Calculated properties

chalcopyrite BeSiAs₂ [#122] (gap: own, wavelength: 532, pitch: 239, height: 266) was studied in r2SCAN+rVV10, with independent particles, where its film's refractive index n at 532 nm equals 3.66 and its film's extinction coefficient k at 532 nm equals 0.00. Within r2SCAN with the gap of G₀W₀@r2SCAN, with independent particles, Bi₄Ta₂O₁₁ [#2] (gap: G0W0, wavelength: 532, pitch: 239, height: 266) is found to have a film's refractive index n at 532 nm of 2.38 and a film's extinction coefficient k at 532 nm of 0.00.